Crystal	Space group	Case	Method	Result
Cs3RbRhO4	Cm	-	HSE06	largest on-site spin moment 1.705 μB
Hf4Pt3Ag	Pm	-	PBEsol	E_f -0.82 eV atom⁻¹
TaNb3Co4P4	Pm	+4.5% shear strain between [100] and [001]	r2SCAN	strain-induced change in total energy 10.42 meV atom⁻¹; shear stress σs 5.955 GPa
rutile VO2	P42/mnm	+3.6% shear strain between [110] and [001]	r2SCAN	net spin moment 0.33 μ_B/atom
Ti4Ge3O	Cmmm	-	HSE06	electronic density of states near the Fermi level (within about 0.2 eV) 0.462 states/eV per atom
TaWS5	C2/c	-	r2SCAN	electronic density of states near the Fermi level (within about 0.4 eV) 0.494 states/eV per atom
Nb3Ni2	P63/mmc	+1.12% shear strain between [11-20] and [0001]	r2SCAN	avg. NN distance rNN 2.480 Å; shortest Ni–neighbor distance in the first coordination shell 2.456 Å; longest Ni–neighbour distance in the first coordination sphere 2.528 Å
SiZr3O8	P-4m2	-	PBEsol	volume per atom 10.6 Å3/atom
Ba2AgAu4Sb3	P-4m2	+0.75% uniaxial strain along [110]	MVS	electronic density of states near the Fermi level (within about 0.2 eV) 0.255 states/eV per atom
C4H12CuN2O4	P21/c	-	DD-r2SCANH	largest on-site spin moment 0.770 μB
Co3Ni2	R-3m	-	PBEsol	volume per atom 10.4 Å3/atom
Ti2MnRh2PdGa2	P-4m2	-	r2SCAN	elastic constant C33 265.0 GPa; elastic constant C44 111.8 GPa; Poisson's ratio (Voigt–Reuss–Hill average) 0.318; vL (polycrystal) 5.909 km/s; speed of sound (shear waves, polycrystal) 3.053 km/s; Debye temperature from elastic constants 424.5 K